Computed values

compound, space group, system, method, average volume per atom [A^3/atom]
Sn2GeSi, R3m, -3% uniaxial strain along [0001], PBEsol, 28.7